clean Cu(111), reaction [C4H9S]* + AlMe2(OiPr) → Me* + [C4H9S]AlMe(OiPr) (AlMe2(OiPr) = isopropoxodimethylaluminium) at a full inhibitor layer of butanethiol (bound by BuSH → C4H9S* + ½ H2; 6.1 per nm²), less one molecule per cell,, simulation cell cross-section 1.48 nm² | r2SCAN+rVV10 (remark: not checked against measurements; an unconfirmed saddle) | transition-state energy (relative to the separated reactants): 0.11 eV | activation barrier (from the adsorbed state): 1.01 eV
amorphous SiO2 with one OH group per six Si atoms (Si36O75H6 model), reaction Si-OH + H2 → Si-H + H2O of one molecule with one Si-OH bond, site-averaged over 3 representative bonds | rev-vdW-DF2 on r2SCAN+rVV10 geometries (remark: barely checked against measurements; the glass is a bond-switching model; probably about 0.2 eV too low, to judge by coupled cluster on molecules) | transition-state energy (relative to the free gas and the empty glass): 2.22 eV | activation barrier (from the molecule's lowest state beside the bond): 2.19 eV
amorphous Al2O3 with 7.2 OH per nm², reaction [C6H6N]* + MoOCl4 → Cl* + [C6H6N]MoOCl3 at a full inhibitor layer of aniline (bound by aniline + OH* → C6H6N* + H2O; 4.5 per nm²), 1.11 nm² cell | r2SCAN+rVV10 (remark: not checked against measurements; a higher saddle may lie on the way; from a constrained structure, not a true saddle; one patch of a glass that a learned potential made; the constraint may raise the top; the slab has a lower form) | transition-state energy (relative to the separated reactants): 2.66 eV
non-crystalline SiOCN with 11 atom % H (represented by Si40O40N18C10H14), reaction Si-C + H2 → Si-H + H-C of one molecule with one Si-C bond, site-averaged over 3 representative bonds | r2SCAN on r2SCAN+rVV10 geometries (remark: barely checked against measurements; the glass is a bond-switching model; probably about 0.2 eV too low, to judge by coupled cluster on molecules) | transition-state energy (relative to the free gas and the empty glass): 3.14 eV | activation barrier (from the molecule's lowest state beside the bond): 2.54 eV